{"compound": "C₁₆H₁₆N₂O₃S", "space_group": "P1̄", "method": "r2SCAN+rVV10", "energy above the hull (EAH) [meV per atom]": 210, "cohesive energy per atom [eV/atom]": 4.96, "D_calc [g/cc]": 1.47}
{"compound": "AlCa₃FeO₁₂SiZr₂", "space_group": "I4̄2d", "method": "r2SCAN+U", "energy above the hull (EAH) [meV per atom]": 0.0, "D_calc [g/cc]": 4.08}